First-principles data

Crystal	Symmetry	Case	Theory	Remark	Result
gaseous GeOF⁺	-	cation of: fluorooxogermanium	ωB97M-V//ωB97X-D3(BJ)	-	spin multiplicity of the lowest electronic state 1
wurtzite Al₀.₇₅Sc₀.₂₅N with 2.08% Ca and 2.08% Hf on the cation sublattice	-	stress-free, one quasi-random Al34Sc12HfCaN48 cell, uniform polarization reversal through the layered hexagonal structure	DFT (LDA)	the same calculation in r2SCAN+rVV10 missed its lab check; real films switch at far lower fields	forward intrinsic coercive field (maximum-slope estimate from the switching path) 12.5 MV/cm; Ec,int from the path's maximum slope, backward direction 11.5 MV/cm
low-density amorphous InGaZnO₄ (5.53 g/cm³)	-	O atom (bonded to 1 Ga and 3 Zn at 1.92 to 2.00 Å), defect-free, quenched sample 8	r²SCAN with semicore states	such values missed their lab check; a learned potential made the glass	¹⁷O NMR quadrupolar coupling parameter C_Q -1.44 MHz
gallium mononitride	-	Na incorporated on the Ga sublattice (NaGa), charge -1, spin 1/2, about Cs symmetry, nucleus: Ga with 4 N at 1.87 to 1.98 Å, 3.96 Å from the atom with the most spin, mean of 2 alike	DD-PBE0 on HSE06 geometries	the isotropic part lacks core polarization	Fermi contact term for ⁶⁹Ga -5.70 MHz; dipolar hyperfine coupling T(⁶⁹Ga) (A∥ = A_iso + 2T) 0.25 MHz
a-InGaZnO (In:Ga:Zn = 3:1:2)	-	In atom (bonded to 5 O; 3.91 Å from the defect) at an O vacancy holding one H (charge +1; as H on metal; the missing O was bonded to 4 In; nearest metals In at 2.1 Å, In at 2.3 Å, In at 2.3 Å, In at 2.5 Å and Ga at 3.5 Å)	DFT-r2SCAN	such values missed their lab check, which had only other elements; a learned potential made the glass	C_Q (e²qQ/h) of ¹¹⁵In -178 MHz; η (EFG) 0.69
clean Ru(0001)	-	C atom (in C6H18N3Ti; bonded to 3 H and N; C-N 1.44 Å) of the adsorbed product of the step Ti(NMe2)4 → Ti(NMe2)3* + NMe2*, coverage 0.99 per nm²	r²SCAN ΔSCF on r²SCAN+rVV10 geometries	not checked against measurements; the product may have lower forms; the hole is probably overscreened in this small cell	C 1s core-electron binding energy shift (ΔCEBE) referenced to C attached to 3 H and one N in gaseous Ti(N(CH3)2)4 after addition of the work function of the surface without adsorbates -0.27 eV; final-state (screening) part of the C 1s shift (relative to C bonded to 3 H and N in gaseous Ti(NMe2)4, after adding the adsorbate-free surface's work function) -1.77 eV
gas-phase reaction GaH2(SH) → GaH2 + SH	-	-	r²SCAN-D4//PBE0-D3(BJ)	not checked against measurements	bond dissociation energy at 298 K (as an enthalpy) 363.6 kJ/mol
polar orthorhombic (Pca21) Hf0.5Zr0.5O2 with Si on 6.25% of the cation sites	-	(001) film at -2% biaxial strain, one quasi-random Hf15Zr15Si2O64 cell, uniform polarization reversal with the polar and spacer layers swapping roles	r²SCAN+rVV10	not checked against measurements	polarization reversal barrier 26.5 meV per formula unit; energy difference between the reversed and initial states at fixed dopant positions -9.1 meV per formula unit; ½ΔP on switching, c-axis component 48.1 μC/cm²
wurtzite GaN(0001) sandwiched between short-circuited B-terminated ZrB₂(0001) electrodes	-	8 cation planes thick, AlB2-type ZrB2 strained to fit the film, abrupt single-domain model	LDA on r²SCAN+rVV10 geometries	not checked against measurements; sensitive to the k-mesh; a band edge is near the Fermi level in r2SCAN+rVV10, so carriers may spill into the film	out-of-plane electric field in the film (negative when opposite to the polarization) 6.7 MV/cm
N-for-O substitution in amorphous In-Zn oxide with 1 In to every 5 Zn	-	at an O site originally bonded to Zn at 2.00 Å, Zn at 2.11 Å, In at 2.15 Å, In at 2.21 Å	DFT-r2SCAN	a learned potential made the glass; not checked against measurements, and a related check on crystals missed; a single hole may be bound too weakly; one site in one model	effective correlation energy U -0.01 eV
Si₃N₄/Al₀.₂₅Ga₀.₇₅N structure with polar interfaces	-	Si atom (bonded to 1 H at 1.48 Å and 3 N at 1.65 to 1.78 Å; bonded to the added H; 2.1 Å into the amorphous Si3N4 from the interface at the metal face (0001) of Al0.25Ga0.75N) at interstitial H (charge -1; 0.9 Å into the amorphous Si3N4 from the interface at the metal face (0001) of Al0.25Ga0.75N) in a stack	PBEsol ΔSCF on HSE06 geometries	atoms' shifts narrowly missed their lab check; one small model of the interface; a bond of the stack has broken; the frozen core made Si's shifts 12% too large in test molecules	Si 2p core-electron binding energy shift (ΔCEBE), zeroed at the interior average of the amorphous Si₃N₄ film without the defect -1.08 eV; silicon 2p chemical shift excluding final-state screening, referred to the average photoemission line inside the amorphous Si₃N₄ film without the defect -1.01 eV; final-state contribution to the Si 2p core-level shift relative to the mean line inside defect-free amorphous Si₃N₄ -0.07 eV
ionizing collision of an electron with a free AsOI₂ molecule producing AsOI + I⁺ + 2e	-	-	CCSD(T)//ωB97X-D3(BJ)	not checked against measurements	0 K thermochemical limit for the reaction 10.55 eV
Si dangling bond (two Si and one O back bonds) near the interface of HfO₂ on Si(001) with a SiO₂ interlayer	-	0.5 Å into the Si from interface 4, the lower (001) face of Si against SiO2, total charge 0, reaction: Si-H + H2S → Si-SH + H2	HISS	one path at one site in one model; not checked against measurements	forward barrier height 1.79 eV
hydroxylated monoclinic HfO₂(1̄11) surface with terminal and bridging OH densities of 2.3 and 2.3 nm⁻², respectively	-	reaction O-H* + HfCp2Cl2 → O-Hf(C5H5)2Cl* + HCl (first ligand exchange), 1.31 nm² cell	ωB97M-V//r²SCAN+rVV10	not checked against measurements; the reference surface relaxed to a lower form; the surface rearranged as it relaxed	reaction energy from separated reactants to separated products -0.64 eV; energy change from the separated reactants to the separated products, at the energetically preferred site found -0.80 eV
bare Rh(111)	-	N atom (bonded to 2 C and Sn, and to Rh of the surface; one of 2 alike) of intact adsorbed Sn(NMe2)4, coverage 1.01 per nm²	r²SCAN ΔSCF on r²SCAN+rVV10 geometries	its lab check passed, but had no case like this; partly dissociated, with a bond stretched by over 18%; at best metastable, as a reacted form is lower	binding energy Eb of the nitrogen 1s level with respect to the Fermi energy after calibration to one experimental line 397.56 eV
a-Al₂O₃ with an OH site density of 7.2 sites/nm²	-	reaction W(CO)6 → W(CO)5* + CO at a full inhibitor layer of (dimethylamino)trimethylsilane (bound by SiMe3(NMe2) + H* → SiC3H9* + C2H7N; 2.7 per nm²), 1.11 nm² cell, gas at 10 Pa	transition-state theory on ωB97M-V//r²SCAN+rVV10	not checked against measurements; one patch of a glass that a learned potential made; the slab has a lower form; with estimated vibrations	lg(r_net / s⁻¹) per site, competing pathways excluded, T = 150 °C -26.6; lg(r_net / s⁻¹) per site, competing pathways excluded, T = 250 °C -21.7; lg(r_net / s⁻¹) per site, competing pathways excluded, T = 350 °C -18.3
Si dangling bond (backed by one Ge, one O and one Si) near the interface of HfO₂/SiO₂ on Si₀.₅Ge₀.₅(001) strained to Si	-	0.4 Å into the Si0.5Ge0.5 from interface 4, the lower (001) face of Si0.5Ge0.5 against SiO2	TASK	one site in one model; one charge is only metastable; the same calculation in HSE06 failed its lab check on Si and SiC	ε(+1/0) − E_VBM, Si₀.₅Ge₀.₅ -0.56 eV
bare Ru(0001) vs. a-HfO₂ (6.7 OH/nm²)	-	initial uptake of tricarbonyl(trimethylenemethane)ruthenium after the inhibitor acetylacetone (enol) (100 Pa; a full layer wherever it stays), precursor at 10 Pa	transition-state theory on rev-vdW-DF2//r²SCAN+rVV10 (no better than guessing on published processes)	this method missed its lab check on sticking probabilities; first steps on ideal surfaces, not a film's selectivity; one patch of a glass that a learned potential made; this approach missed its lab check on selectivity; uptake on Ru(0001) is rough	decadic logarithm of the uptake rate ratio r(Ru(0001))/r(HfO₂) at 150 °C 16.2; decadic logarithm of the uptake rate ratio r(Ru(0001))/r(HfO₂) at 250 °C 13.0
gaseous NiCl2(NH3)	-	-	ωB97M(2)//PBE0-D3(BJ)	-	EBS − ET (broken-symmetry singlet vs triplet) 27.5 kJ/mol
H at the Σ5 (310)[001] symmetric tilt grain boundary in fcc Cu	-	interstitial, 2.47 solute atoms per nm²	DFT-r2SCAN	-	smallest distance between an hydrogen atom and any copper atom 1.78 Å; Bader-analysis charge state of the hydrogen solute (negative = electrons gained) -0.29 e; change in grain boundary normal expansion with respect to the clean boundary 0.06 Å
gas-phase oxidative addition Ir(acac)(cod) + HI → IrH(acac)(cod)I	-	acac: acetylacetonate, cod: 1,5-cyclooctadiene	ωB97M-V//ωB97X-D3(BJ)	this method missed its lab check on activation energies	activation enthalpy ΔH‡ at 298 K for the singlet pathway from isolated reactants -11.2 kJ/mol
bare C54-TiSi2(001)	-	N atom (in C8H21N2Si; bonded to H, C and Si, and to Ti of the surface; one of 2 alike) of reacted SiH2(NHtBu)2 (split into C8H21N2Si (on Si and Ti) and H (on Si)), coverage 0.64 per nm²	PBEsol ΔSCF on r²SCAN+rVV10 geometries	its lab check passed, but had no case like this; the thin slab distorts; the surface is metastable, as it has a lower form; other products may be lower	binding energy Eb of the nitrogen 1s level with respect to the Fermi energy after calibration to one experimental line 399.17 eV
clean (110)-oriented RuAl surface	-	Sn atom (in C6H18N3Sn; bonded to 3 N, and to Ru of the surface) of reacted Sn(NMe2)4 (split into C6H18N3Sn (on Al and Ru) and C2H6N (on Al and Ru)), coverage 1.00 per nm²	r²SCAN ΔSCF on r²SCAN+rVV10 geometries	its lab check passed, but had no case like this; its calibration, in a metal, may not carry over; other products may be lower	binding energy Eb of the tin 3d5/2 level with respect to the Fermi energy after calibration to one experimental line 485.31 eV
Al	Fm-3m	cleavage through a sheet of interstitial N in the (111) plane, 3.63 N per nm² or 1 per 4 primitive cells of the plane, neutral cell, cut between atomic planes 2.30 Å apart, with N in the crystal before cleaving	DFT-r2SCAN	-	partial charge on nitrogen from Bader analysis -2.47 e; closest N-Al contact 1.852 Å; length increase ΔL perpendicular to the sheet 0.24 Å
gas-phase reaction ScCp2(SiH3) → ScCp2 + SiH3	-	-	PBE0-D3(BJ)	-	reactant Sc-Si distance to the leaving group 2.734 Å; sum of Wiberg-Mayer bond orders to the leaving ligand 0.73; relaxed bond stiffness (inverse compliance) of the bond being cleaved 91 N/m; q_Bader(leaving ligand) in the reactant -0.60 e; ΔE_elec for dissociation into unrelaxed fragments 273 kJ/mol
Mo(110) slab with a p(2×1) array of O adatoms in threefold-coordinated hollows (½ monolayer)	-	surface Mo atom (bonded to H, O and 10 Mo; 1.2 Å below the adsorbate-free surface's top heavy atom) beside reacted BuSH (split into C4H9S (on Mo) and H (on Mo)), coverage 0.89 per nm²	RPBE ΔSCF on r²SCAN+rVV10 geometries	its lab check passed, but had no case like this; other products may be lower	binding energy Eb of the molybdenum 3d5/2 level with respect to the Fermi energy after calibration to one experimental line 228.03 eV; ΔBE(Mo 3d5/2) vs. the substrate peak 0.13 eV
zinc blende Al0.75Sc0.25N with La on 12.5% of the cation sites	-	stress-free, one quasi-random Al30Sc12La6N48 cell	DFT-r2SCAN	not checked against measurements	energy relative to the wurtzite phase 88.2 meV per formula unit
4H-carborundum	-	In incorporated on the C sublattice (InC), 4H polytype, hexagonal (h) C site, charge +2, 3 unpaired electrons, no free-carrier scattering, 1e20 defects/cm³	r²SCAN + T-matrix and Boltzmann transport	this method missed its lab check on dopants that give free carriers; the defect's scattering is probably a little low; leaves out scattering by the defect's spin or reorientation	mean phonon-defect scattering rate at 2 THz (force-constant perturbation only) 0.33 ns⁻¹; mean phonon-defect scattering rate at 3 THz (force-constant perturbation only) 1.8 ns⁻¹; mean phonon-defect scattering rate at 4 THz (force-constant perturbation only) 7.0 ns⁻¹; mean phonon-defect scattering rate at 6 THz (force-constant perturbation only) 280 ns⁻¹; mean phonon-defect scattering rate at 8 THz (force-constant perturbation only) 150 ns⁻¹; mean phonon-defect scattering rate at 12 THz (force-constant perturbation only) 120 ns⁻¹
a-Ta₂O₅ with an OH site density of 4.7 sites/nm²	-	reaction O-H* + Hf(NMe2)4 → O-Hf(NMe2)3* + HNMe2 (Hf(NMe2)4 = tetrakis(dimethylamido)hafnium) at a full inhibitor layer of butanethiol (bound by BuSH + OH* → C4H9S* + H2O; 3.1 per nm²), 1.27 nm² cell, gas at 10 Pa	transition-state theory on HSE06-D3(BJ)//r²SCAN+rVV10	not checked against measurements; from a constrained structure, not a true saddle; one patch of a glass that a learned potential made; the slab has a lower form; with estimated vibrations	log10[k(250 °C)/s⁻¹] for the adsorbed precursor state reacting 5.4
Si(100)-(2×1) with one Cl on each dimer atom and adsorbed C₂H₂	-	coverage 0.85 per nm², intact	RPBE-D3//r²SCAN+rVV10	not checked against measurements; at best metastable, as a reacted form is lower in r2SCAN+rVV10	binding energy to the surface (negative if bound) -0.14 eV
H interstitial in an amorphous In-Zn mixed oxide (In:Zn = 5:1 by moles of metal)	-	174-atom sample no. 3	HSE06 + transition-state theory with r²SCAN prefactors	a learned potential made the glass; the activation energy is too high, to judge by measurements; corrected for the glass's own relaxation	log10 D (cm²/s) at 100 °C, q = +1 -15.6; log10 D (cm²/s) at 200 °C, q = +1 -12.6; log10 D (cm²/s) at 300 °C, q = +1 -10.7; log10 D (cm²/s) at 400 °C, q = +1 -9.3
β-Si3N4(0001) with 6.0 NH2 and 6.0 NH per nm²	-	reaction N-SiH2Cl* + NH2 → N-SiHCl* + NH3 (hydrogen abstraction by a radical; following N-H* + SiH2Cl2 → N-SiH2Cl* + HCl; the grafted Si is bonded to one NH of the surface), 1.50 nm² cell	transition-state theory on HSE06-D3(BJ)//r²SCAN+rVV10	not checked against measurements	log10 of the reaction rate per free site (s⁻¹) from the gas phase at 1 Torr and 100 °C 4.3; log10 of the reaction rate per free site (s⁻¹) from the gas phase at 1 Torr and 200 °C 4.1; log10 of the reaction rate per free site (s⁻¹) from the gas phase at 1 Torr and 300 °C 4.0; log10 of the reaction rate per free site (s⁻¹) from the gas phase at 1 Torr and 400 °C 3.9; log10(k/s⁻¹) from the adsorbed state at 100 °C 10.9; log10(k/s⁻¹) from the adsorbed state at 200 °C 11.1